Simulation summary

Q: What does HSE06 + spin-orbit coupling give for rhombohedral CoAuS2 (R-3m)?
A: The conductivity-to-relaxation-time ratio (undoped, a direction, 600 K) is 6.7e-05 ×10¹⁸ per Ω m s, the conductivity-to-relaxation-time ratio (undoped, a direction, 900 K) is 0.0065 ×10¹⁸ per Ω m s, the σ_cc/τ at zero doping and T = 600 K is 9.9e-05 ×10¹⁸ per Ω m s and the σ_cc/τ at zero doping and T = 900 K is 0.0090 ×10¹⁸ per Ω m s.

Task: estimate the PBEsol + spin-orbit coupling result for CaScPt2 (P4/mmm).
Answer: high-energy cut-off of the phonon spectrum 36 meV

Q: What does r2SCAN+U and HSE06 give for rhombohedral ZnMn2GeO6 (R3)?
A: The static ε_r is 16.

Q: What does r2SCAN + spin-orbit coupling give for electrons in NaY(PO4)F (C2/m)?
A: The peak thermoelectric power factor per relaxation time at 300 K is 3.0 ×10¹⁰ W/(m K² s), the peak thermoelectric power factor per relaxation time at 600 K is 8.5 ×10¹⁰ W/(m K² s) and the peak thermoelectric power factor per relaxation time at 900 K is 14 ×10¹⁰ W/(m K² s).